Formula  Symmetry  Case  Method  Result
Ta2Al  No. 140  (1 0 1) surface plane, film thickness 17.8 Å  DFT-r2SCAN  average nearest-neighbor distance ⟨d_NN⟩ 2.649 Å; slab thickness between the outermost nuclei 16.43 Å; minimum nearest-neighbour distance 2.552 Å
ordered Ba0.5Ca0.5Au  No. 123  (1 1 0) surface plane, film thickness 8.0 Å  DFT-PBEsol  workfunction 2.68 eV